Simulation summary

HoCo2B2 in I4/mmm by DFT-PBE -> shear modulus G 110.8 GPa, modulus of elasticity 265 GPa
NiHf2N2 in I4/mmm by DFT-r2SCAN -> shear modulus G 151.7 GPa, modulus of elasticity 381 GPa
Cu2ZnTe3 in Imm2 by r2SCAN+rVV10 -> shear modulus G 8.8 GPa, modulus of elasticity 25.2 GPa
FeCoAl2 in Fm-3m, NSP calculation by DFT-r2SCAN -> shear modulus G 141 GPa, modulus of elasticity 343 GPa
RbZn4As3 in P6_3/mmc by r2SCAN+rVV10 -> shear modulus G 29 GPa, modulus of elasticity 74 GPa
tetragonal TaNi3 by DFT-r2SCAN -> shear modulus G 104 GPa, modulus of elasticity 274 GPa
LaMn2GeSi in I4mm by DFT-r2SCAN -> shear modulus G 61.6 GPa, modulus of elasticity 148 GPa
Ta2W3Re2Ni2 in I4/mmm by DFT-r2SCAN -> shear modulus G 140 GPa, modulus of elasticity 364 GPa
CeRhPt2 in P3_121 by DFT-r2SCAN -> shear modulus G 66 GPa, modulus of elasticity 176 GPa
Zn2P2S6 in C2/m by DFT-r2SCAN -> shear modulus G 15 GPa, modulus of elasticity 38 GPa
LuNiSn in Pnma by DFT-r2SCAN -> shear modulus G 47 GPa, modulus of elasticity 122 GPa
Mg2RuZn in F-43m by DFT-r2SCAN -> shear modulus G 34 GPa, modulus of elasticity 91 GPa
ScTi2ZnAl6 in Cmmm by DFT-r2SCAN -> shear modulus G 82 GPa, modulus of elasticity 196 GPa
NaPd3O4 in Pm-3n by DFT-PBE -> shear modulus G 56 GPa, modulus of elasticity 151 GPa
TaOs in P4/mmm by DFT-PBE -> shear modulus G 95.6 GPa, modulus of elasticity 258 GPa
GdRh5H3 in P-6m2 by DFT-r2SCAN -> shear modulus G 58 GPa, modulus of elasticity 156 GPa
Ta3Nb2ReRu4 in R-3m by DFT-PBE -> shear modulus G 53.2 GPa, modulus of elasticity 149 GPa
AuScF6 in Cmcm by r2SCAN+rVV10 -> shear modulus G 18 GPa, modulus of elasticity 47 GPa
Eu4As2O in I4/mmm by r2SCAN+rVV10 -> shear modulus G 36 GPa, modulus of elasticity 90 GPa
RbSc2O3F in P2_1/m by r2SCAN+rVV10 -> shear modulus G 34 GPa, modulus of elasticity 86 GPa
Al2Zr2O5S2 in I4/mmm by DFT-PBE -> shear modulus G 75 GPa, modulus of elasticity 194 GPa
GdPtAs in P-6m2 by DFT-r2SCAN -> shear modulus G 40 GPa, modulus of elasticity 107 GPa
TiAsSe in P4/nmm by r2SCAN+rVV10 -> shear modulus G 43 GPa, modulus of elasticity 114 GPa
Li2CuO2 in Immm by r2SCAN+rVV10 -> shear modulus G 50 GPa, modulus of elasticity 129 GPa